First-principles data

At the r2SCAN level, the (001) surface of MnAl (space group Pmma) (ending in Mn over 2 Al) shows a μ_loc (topmost Mn atoms) of 3.88 μ_B.
According to r2SCAN, the (110) surface of CuMnFeS4 (space group P4122) (ending in Cu over Mn2Fe2S8) has a μ_loc (topmost Fe atoms) of 3.09 μ_B and a μ_loc (topmost Mn atoms) of 3.52 μ_B.
At the r2SCAN level, the (001) facet of tetragonal UCoGa5 (space group P4/mmm, No. 123) (terminated by half a plane of Co over 2 Ga) shows a μ_loc (topmost Co atoms) of 0.26 μ_B.
At the r2SCAN level, the (010) facet of triclinic Bi4Ru2O11 (space group P-1, No. 2) (terminated by BiO over O and Bi) shows a μ_loc (topmost Ru atoms) of 1.23 μ_B.
At the r2SCAN level, the (110) facet of L12 Fe3Pt (terminated by half a plane of Fe over FePt) shows a μ_loc (topmost Fe atoms) of 3.11 μ_B and a μ_loc (topmost Pt atoms) of 0.42 μ_B.
According to r2SCAN+U, the (112) facet of triclinic Na4FeO4 (space group P-1, No. 2) (terminated by O (out of NaO) over Na, Na (out of NaO) and NaFe) has a μ_loc (topmost Fe atoms) of 3.04 μ_B.
According to r2SCAN, the (101) facet of zircon-type DyCrO4 (terminated by Dy over O) (remark: 4f moments left out) has a μ_loc (topmost Cr atoms) of 0.83 μ_B.
According to r2SCAN+U, the (10-11) facet of rhombohedral SrMn(SO4)2 (space group R-3, No. 148) (terminated by O over half a plane of Mn and O) has a μ_loc (topmost Mn atoms) of 4.16 μ_B.
At the r2SCAN level, the (010) facet of monoclinic Sc8CoNi2 (space group C2/m, No. 12) (terminated by Sc8CoNi2 over Sc8CoNi2) shows a μ_loc (topmost Co atoms) of 0.12 μ_B.
At the r2SCAN level, the (111) facet of tetragonal BaNiS2 (space group P4/nmm, No. 129) (terminated by Ni over Ba) shows a μ_loc (topmost Ni atoms) of 0.01 μ_B.
At the r2SCAN level, the (110) facet of β-MnSe (terminated by MnSe over MnSe) shows a μ_loc (topmost Mn atoms) of 4.21 μ_B.
At the r2SCAN level, the (101) facet of tetragonal YbFe2Ge2 (space group I4/mmm, No. 139) (terminated by half a plane of Yb over Fe) shows a μ_loc (topmost Fe atoms) of 2.62 μ_B.
At the r2SCAN+U level, the (0001) facet of rhombohedral Na2Mn3Cl8 (space group R-3m, No. 166) (terminated by Na over 4 Cl) shows a μ_loc (topmost Mn atoms) of 4.50 μ_B.
At the r2SCAN+U level, the (101) facet of triclinic Fe10O11 (space group P-1, No. 2) (terminated by O over Fe) shows a μ_loc (topmost Fe atoms) of 3.24 μ_B.
At the r2SCAN level, the (010) facet of monoclinic KCr5S8 (space group C2/m, No. 12) (terminated by KCr5S8 over KCr5S8) shows a μ_loc (topmost Cr atoms) of 2.57 μ_B.
At the r2SCAN+U level, the (110) facet of triclinic ordered Ba0.5Ca0.5CoF4 (space group P-1, No. 2) (terminated by 2 F over F) shows a μ_loc (topmost Co atoms) of 2.56 μ_B.
According to r2SCAN+U+rVV10, the (011) facet of triclinic MnSb2F12 (space group P-1, No. 2) (terminated by F over F and F) has a μ_loc (topmost Mn atoms) of 4.24 μ_B.
At the r2SCAN level, the (110) surface of BaVO3 (space group Pm-3m) (ending in half a plane of O over BaVO) shows a μ_loc (topmost V atoms) of 0.40 μ_B.
At the r2SCAN+U level, the (010) surface of SrMn(SeO3)2 (space group P21/c) (ending in O over half a plane of Se, O and SrO) shows a μ_loc (topmost Mn atoms) of 4.11 μ_B.
At the r2SCAN+U level, the (100) facet of orthorhombic BaFeF4 (space group Cmc21, No. 36) (terminated by BaFeF4 over BaFeF4) shows a μ_loc (topmost Fe atoms) of 3.37 μ_B.
At the r2SCAN level, the (01-12) facet of rhombohedral Ba4YMn3O12 (space group R-3m, No. 166) (terminated by BaO over Ba) shows a μ_loc (topmost Mn atoms) of 2.18 μ_B.
At the r2SCAN level, the (0001) surface of MgIrF6 (space group R-3) (ending in half a plane of Mg over 3 F) shows a μ_loc (topmost Ir atoms) of 0.47 μ_B.
According to r2SCAN, the (001) facet of monoclinic Ag2NiRhF8 (space group P2/m, No. 10) (terminated by half a plane of Ag over 2 F) has a μ_loc (topmost Ni atoms) of 1.55 μ_B.
At the r2SCAN level, the (001) facet of monoclinic ZnRuO4 (space group P2/c, No. 13) (terminated by O over O and ZnRu) shows a μ_loc (topmost Ru atoms) of 0.50 μ_B.
According to r2SCAN, the (112) facet of tetragonal FeB (space group I41/amd, No. 141) (terminated by B over Fe) has a μ_loc (topmost Fe atoms) of 2.34 μ_B.
According to r2SCAN, the (10-11) surface of GdH3 (space group P63/mmc) (ending in Gd over 2 H) has a μ_loc (topmost Gd atoms) of 6.77 μ_B.
At the r2SCAN level, the (103) facet of tetragonal SrCr2As2 (space group I4/mmm, No. 139) (terminated by Cr over As) shows a μ_loc (topmost Cr atoms) of 3.39 μ_B.
According to r2SCAN+rVV10, the (011) facet of monoclinic C12H16CuN4O4 (space group P21/c, No. 14) (terminated by H over 4 H (out of CH4), C (out of CH4) and C2H) has a μ_loc (topmost Cu atoms) of 0.69 μ_B.
At the r2SCAN level, the (110) surface of Cu2In2O5 (space group Pna21) (ending in O over Cu, InO (out of In2O) and InO3) shows a μ_loc (topmost Cu atoms) of 0.61 μ_B.
At the r2SCAN level, the (112) facet of monoclinic AgPd(SO4)2 (space group C2/m, No. 12) (terminated by O over O) shows a μ_loc (topmost Pd atoms) of 0.54 μ_B.
According to r2SCAN+U, the (100) facet of monoclinic MnNbO4 (space group C2/m, No. 12) (terminated by O over Nb) has a μ_loc (topmost Mn atoms) of 3.26 μ_B.
According to r2SCAN, the (101) surface of Fe2Rh4ZnGa (space group P4/mmm) (ending in half a plane of ZnGa over 2 Rh) has a μ_loc (topmost Rh atoms) of 0.65 μ_B and a μ_loc (topmost Fe atoms) of 3.38 μ_B.